At the r²SCAN-D4//ωB97X-D3(BJ) level, electron-attachment-induced dissociation of gaseous AlCl into Al⁻ and a neutral chlorine atom (remark: not checked against measurements) shows a thermodynamic threshold energy at 0 K of 4.56 eV.
At the PBEsol on r²SCAN+rVV10 geometries level, a free-standing (001) film of 3 cation layers cut from polar orthorhombic (Pca21) ZrO2 (polar axis c, with 1 × (OH⁻ added on the positive face and H⁺ added on the negative face) per 27 Å² cell) (remark: not checked against measurements; sensitive to the arrangement of H) shows a vacuum level on the side the polarization points toward minus that on the opposite side of -0.19 eV.
According to r²SCAN ΔSCF, an O atom (bonded to 1 Hf at 1.94 Å and 1 Zr at 2.11 Å with an angle of 152°; 4.1 Å into the orthorhombic Hf0.5Zr0.5O2 from the electrode's outer plane that the polarization points away from) in a stack of Hf₀.₅Zr₀.₅O₂ (orthorhombic) between two W(001) contacts (remark: atoms' shifts narrowly missed their lab check; one small model of the interface; the shift's zero is unsure by a few tenths of an eV) has an O 1s photoelectron peak shift in binding energy, zeroed at the mean line 3 to 5.5 Å into the orthorhombic Hf₀.₅Zr₀.₅O₂ from the metal of -1.27 eV.
According to transition-state theory on r²SCAN+rVV10, the reaction Ti-O + H2O → Ti-OH + H-O of one molecule with one Ti-O bond in TiO₂ (amorphous) (single typical site: bond length 1.77 Å, Ti under attack with 6 O neighbors, departing O with 2 Ti neighbors and a bond angle of 155°) (remark: not checked against measurements; a learned potential made the glass; other bonds change too; the search is unsure in glasses with a metal; includes the molecule's move from another atom, where it may react more easily; rough, as the saddle's unstable mode wasn't resolved; the attacked bond doesn't fully break; no tunnelling or back reaction) has an intrinsic rate constant at 400 °C with the molecule in place at the bond (log10 of the value in s⁻¹) of 7.2 and an intrinsic rate constant at 900 °C with the molecule in place at the bond (log10 of the value in s⁻¹) of 9.8.